Computed values

formula & symmetry & case & theory & result \\
\hline
Ru$_2$MgO$_8$ & P1, #1 & (112) facet, terminated by half a plane of O, with O beneath, from the bulk band edges & r²SCAN+rVV10 & ionization energy 6.50 eV \\
ordered AgTe$_{0.5}$S$_{1.5}$ & Cc, #9 & neutral sulfur vacancy (VS), Wyckoff 4a, (x, y, z) = (0.26, 0.46, 0.68), S-rich chemical potentials & DFT-r2SCAN & formation energy 0.77 eV \\